tetragonal Mn2KRbF6 (I-42m, no. 121) by PBEsol+U (remark: not the ground state; doubtful: it includes the strain energy of another functional's geometry) -> alloy formation enthalpy from the I4/mcm parent compounds KMnF3 and RbMnF3 2.495 meV/atom